Formula & Symmetry & System & Functional & Remark & Result \\
\hline
CH3CH2I* dissociation to CH2CH2I* and H* on the Mo(110) surface with 2.3 preadsorbed EtCp ligands per nm² & - & lateral cell area: 1.75 nm² & rev-vdW-DF2 & this method missed its lab check on clean surfaces' barriers; the path may rise further; only an estimate, as no saddle converged; a reactant or product has no intact minimum; further bonds break past the saddle & reaction barrier measured from the adsorbed reactant 0.30 eV \\
F diffusion in bulk Ir & - & - & r²SCAN & this method missed its lab check & ΔE_sub of F relative to the most stable F state there 0.00 eV; excess energy of the F_Ir–V_Ir defect complex over the most favorable F state there 0.30 eV; relative energy of interstitial F, referenced to the most stable F state there 2.28 eV \\
zero-bias junction of w-Al0.67Sc0.33N(0001) with Ti-terminated TiN(111) on both sides & - & 8 cation planes thick, ordered alloy with zigzag chains of the rarer cation, rock-salt TiN strained to fit the film, single domain, with Si in place of all the outermost cations at its top interface, at the top electrode & LDA on r2SCAN+rVV10 geometries & the same calculation in r2SCAN+rVV10 missed its lab check; the electrode is strained by up to 5.6%; an interface reacted; carriers spilled into the film in r2SCAN+rVV10, so barriers and fields reflect a pinned band edge, not the interface; includes any change in the interface's bonding & switching-induced shift of the electron injection barrier (P away from minus toward the electrode) -2.02 eV \\
beta-gallium(III) oxide & C2/m & Te dopant on an O site (TeO), charge +1, spin 1/2, on the O site with 3 Ga at a mean 1.91 Å, about Cs symmetry, nucleus: Ga with 6 O at 1.94 to 2.10 Å, 4.37 Å from the atom with the most spin, mean of 2 alike & PBEsol on HSE06 geometries & this charge is never the stable one; the isotropic part lacks core polarization & isotropic hyperfine parameter a(⁶⁹Ga) 29.1 MHz; ⁶⁹Ga anisotropic hyperfine parameter b (A∥ = a + 2b) 2.81 MHz \\
clean W(110) surface & - & C atom (bonded to H, 2 C and Ru; C-C 1.44 to 1.47 Å, C-Ru 2.24 Å) of intact adsorbed (benzene)(1,3-cyclohexadiene)ruthenium, adsorbate coverage of 0.88 per nm² & RPBE ΔSCF on r2SCAN+rVV10 geometries & its lab check passed, but had no case like this; partly dissociated, with a bond stretched by over 18% & C 1s core-level binding energy relative to EF (calibrated against one experimental peak) 284.37 eV \\
clean Co(0001) surface & - & surface Co atom (bonded to 9 Co, and to C of the adsorbate; 0.1 Å above the adsorbate-free surface's top heavy atom; one of 3 alike) beside the adsorbed product of the step NMe2* → NMe* + CH3* (earlier: NMe2 is adsorbed alone), adsorbate coverage of 1.19 per nm² & r2SCAN ΔSCF on r2SCAN+rVV10 geometries & its lab check passed, but had no case like this; the product may have lower forms; about the mean of a spin-split line & Co 2p3/2 core-level shift with respect to the substrate line -0.05 eV; initial-state contribution to the substrate-referenced cobalt 2p3/2 binding-energy shift -0.09 eV; final-state relaxation term in BE(Co 2p3/2) − BE(substrate Co 2p3/2) 0.04 eV \\
Ge(100)(2×1) with 0.5 ML OH and 0.5 ML H paired on each dimer, with OH confined to one side of the row & - & surface O atom (bonded to H and Ge, and to Ga of the adsorbate; 0.1 Å below the adsorbate-free surface's top heavy atom) beside the adsorbed product of the step O-H* + GaMe3 → O-GaMe2* + CH4, adsorbate coverage of 0.78 per nm² & PBEsol ΔSCF on r2SCAN+rVV10 geometries & its lab check passed, but had no case like this; the product may have lower forms & binding energy Eb of the oxygen 1s level with respect to the vacuum level of the surface without adsorbates (calibrated to one measured line) 536.86 eV \\
α-aluminum oxide & - & Mo dopant on an Al site (MoAl), charge +1, spin 1, about C1 symmetry, nucleus: Al with 6 O at 1.82 to 2.01 Å, 2.87 Å from the atom with the most spin & r2SCAN on HSE06 geometries & the isotropic part lacks core polarization & ²⁷Al isotropic hyperfine coupling constant 6.46 MHz; axial part b of the aluminum-27 hyperfine interaction (A∥ = A_iso + 2b) 0.78 MHz \\
gaseous Cr(CO)4(SMe2) & - & name: tetracarbonyl(dimethyl sulfide)chromium & binary-encounter-Bethe (BEB) theory on G0W0 levels//ωB97X-D3(BJ) & not checked against measurements & ionization rate constant Kiz for Maxwellian electrons at Te = 2 eV 1.2e-15 m³/s; ionization rate constant Kiz for Maxwellian electrons at Te = 3 eV 6.7e-15 m³/s; ionization rate constant Kiz for Maxwellian electrons at Te = 5 eV 3.6e-14 m³/s; ionization rate constant Kiz for Maxwellian electrons at Te = 10 eV 1.8e-13 m³/s \\
reaction intermediate for cleavage of the Nb–O bond in NbO(OH)2-ONbO(OH)2 (Nb2O5 cluster model) by HCl in aqueous solution & - & 3 further explicit waters, etchant at 1 mol/L, its parts already together, a path on which the metal first binds the new group; at this point: with the bond whole and a new group other than water on the metal & B3LYP-D4/C-PCM & - & Nb–O distance to the leaving group 1.864 Å; interatomic distance between Nb and Cl in the new bond 2.463 Å; angle between the newly formed bond and the leaving-group bond 96 deg \\
gas-phase dissociative electron attachment e⁻ + P(NMe2)3 → P(NMe2)2 + NMe2⁻ & - & - & CCSD(T)//ωB97X-D3(BJ) & not checked against measurements & 0 K thermochemical limit for the reaction 2.50 eV \\
amorphous form of In2O3 & - & O atom (neighbours In at 2.14 Å (which has 5 O), In at 2.15 Å (6 O), In at 2.21 Å (5 O), In at 2.38 Å (6 O); 2.42 Å from the defect) at an O vacancy (charge 0; the missing O was bonded to 4 In; nearest metals In at 2.0 Å, In at 2.2 Å, In at 2.5 Å, In at 2.5 Å and In at 3.4 Å) & r²SCAN & such values missed their lab check; a learned potential made the glass; it may ionize in a larger cell & ¹⁷O C_Q 2.77 MHz; ηQ 0.34 \\
amorphous InGaZnO4 & - & O atom (bonded to 3 In and 1 Ga; to 2 In and 1 Ga without the defect; 3.33 Å from the defect) at interstitial H (charge +1; as a hydroxyl; nearest metals Ga at 2.6 Å, In at 2.7 Å, In at 2.7 Å, Ga at 3.0 Å and Zn at 3.4 Å) & LAK on r2SCAN geometries & such values missed their lab check; a learned potential made the glass; includes a lasting rearrangement of the glass & ¹⁷O C_Q 3.30 MHz \\
bare Ni(111) surface & - & ordered monolayer of the carboxylic acid C12H24O3 (R-COOH → RCOO* + ½ H2, R = 11-hydroxyundecyl) & r2SCAN+rVV10 on rev-vdW-DF2 geometries & not checked against measurements; a small difference, which magnifies errors & differential reaction energy per molecule from 3.85 to 4.81 molecules/nm² (negative = favorable) -2.0 eV; differential reaction energy per molecule from 4.81 to 5.50 molecules/nm² (negative = favorable) -2.2 eV \\
amorphous Al3O3N & - & reaction Al-O + NH3 → Al-NH2 + H-O of one molecule with one Al-O bond, at one 1.77 Å bond picked as typical, with the attacked Al bonded to 3 O and 1 N, and the leaving O to 3 Al at angles of 112° and 114° to the bond, with the molecule beside it, before it reacts & r2SCAN+rVV10 & a learned potential made the glass; other bonds change too & net Bader charge of the aluminum atom under attack 2.46 e; q_Bader(leaving O) -1.68 e; partial charge (Bader) on the molecule's N -1.44 e; atoms-in-molecules (AIM) net charge of the transferred hydrogen 0.52 e \\
the second transition state in the aqueous cleavage of the Si-Si bond of SiH2(NH2)-SiH3 (a cluster model of silicon-rich nitride) by HF2⁻ & - & 3 further explicit waters, etchant at 1 mol/L, associative path; at this point: Si-F forms & B3LYP-D4/C-PCM & - & Si(central)–Si(leaving) bond length 2.367 Å; imaginary frequency magnitude 129 cm^-1; incipient Si–F bond length 2.179 Å; angle θ between the incipient bond and the bond to the leaving group (LG) 77 deg \\
gas-phase reaction Mo(NH2)2Cl3 + NH3 → Mo(NH2)3Cl2 + HCl & - & - & CCSD(T)//ωB97X-D3(BJ) & the same calculation in ωB97M-V missed its lab check on transition metals' reaction enthalpies & enthalpy change of the reaction at 298 K 24.8 kJ/mol \\
Ti-doped polar orthorhombic HfO2 (Pca2₁) with Ti on 12.5% of cation sites & - & Hf28Ti4O64 SQS (one configuration), (001) film strained biaxially by 0%, collective polarization reversal with role reversal of polar and spacer layers & r2SCAN+rVV10 & - & average volume per cation in the transition-state structure 32.93 Å3; computed band-gap energy (at the transition state) 3.42 eV \\
RuCp2 adsorbed on AlN(0001), with OH on three in four of the top Al atoms and H2O on the rest & - & molecular adsorption, coverage 1.00 nm⁻² & RPBE-D3//r2SCAN+rVV10 & not checked against measurements; the slab has an unscreened polarization field; the surface is metastable, as it has a lower form; a bond of the surface opens & binding energy to the surface (negative if bound) -0.53 eV \\
clean InN(10-10) & - & reaction N2H4(g) → N2H3* + H* (dissociative adsorption; N2H3 goes to the In atom and H to the N atom) at two bonded surface atoms (bare In and bare N), 1.61 nm² cell & RPBE//r2SCAN+rVV10 & r2SCAN+rVV10 missed its lab check on barriers & activation energy from the adsorbed state 0.64 eV; saddle-point energy relative to the separated reactants -0.39 eV; reverse barrier 1.54 eV \\
an N dangling bond (backed by two Si) with added CH3 near the interface of nitrided SiO2 on Si(001) & - & 2.0 Å into the amorphous SiO2 from interface 2 & HISS & one site in one model; shallow levels aren't counted; a lower structure may be missing & charge state of lowest formation energy over the whole Si band gap 0.00 e \\
excess Ga atom in non-crystalline TiO2 & - & q = +3, EF = Eg/2 above the VBM, average of the lowest-energy sites of all cells & PBEsol on r2SCAN geometries & not checked against measurements; a learned potential made the glass & solution energy with respect to elemental bulk Ga -3.35 eV; dissolution energy with respect to a free Ga atom -6.42 eV \\
gallium(III) nitride & - & Zn–Be complex (ZnGa–BeGa), M_tot = 1 μ_B at q = -1, M_tot = 0 μ_B at q = -2 & r²SCAN & the pair isn't bound at some charges; such barriers missed their lab check, and real ones can be far lower & classical electron-capture energy barrier from the crossing of the configuration-coordinate curves, initial charge -1 0.72 eV \\
transition state of the gas-phase protolysis NbCp(CO)4 + CH3OH → Nb(CH3O)(CO)4 + CpH & - & on the singlet surface & ωB97X-D3(BJ) & - & imaginary frequency magnitude 995 cm^-1; Hirshfeld charge of the first reactant fragment 0.06 e \\